Computed values

With PBEsol, we obtain for AgCaGaSb2 (space group P3m1) (biaxially strained by +1% in the (10-10) plane) a mean atomic volume of 26.4 Å3/atom.

With PET-OMat-S (machine-learned potential), we obtain for a 2D sheet of gallium(II) telluride (biaxially strained in plane by -0.75%) a strain energy per atom of 0.924 meV per atom and an average in-plane stress (tensile positive) of -0.540 N/m.

Calculations on O6Pb2SnZr (space group P4mm) (-3.6% uniaxial strain parallel to [001]) with PBEsol yield a computed minimum direct energy gap of 2.379 eV.

Calculations on ordered Si0.5Ge0.5 (space group Pmma) with rSCAN yield a mean atomic volume of 21.4 Å3/atom.

Calculations on ordered Hf0.5Zr0.5S2 (space group P-4m2) with HSE06@PBE yield a computed VBM–CBM gap of 1.75 eV.

Calculations on Cl6PRbSn2 (space group P4/mmm) with PBEsol yield a mean atomic volume of 30.1 Å3/atom.

Calculations on ordered CdS0.6Se0.4 (space group R3m) with revTPSS yield a computed VBM–CBM gap of 0.90 eV.

With GW (G0W0 from PBE), we obtain for ordered Mg0.75Zn0.25O (space group Pm-3m) (-0.5% uniaxial strain parallel to [110]) a computed VBM–CBM gap of 4.23 eV.

With PBE, we obtain for ordered Ga0.5Al0.5As (space group P3m1) (+1.5% biaxial (0001) strain at constant perpendicular cell length) an average electron effective mass of 0.06 m0.

With LDA, we obtain for CdGe8Ni (space group C222) (remark: doubtful: it includes the strain energy of another functional's geometry) an E_f of 0.11 eV atom⁻¹.

Calculations on ordered PbZr0.5Ti0.5O3 (space group P4mm) (-1% uniaxial strain parallel to [110]) with PET-OMAD-S+D3(BJ) (machine-learned potential) (remark: doubtful: it relaxed to a cell whose proportions differ from the given one's by over 8%) yield a mean atomic volume of 13.0 Å3/atom.

Calculations on half-Heusler GePtTi ([001] axis strained by +2.4%, remaining dimensions unchanged) with PET-OMAD-S (machine-learned potential) yield a softest optical mode frequency at q = 0 (negative if unstable) of 188.6 cm⁻¹.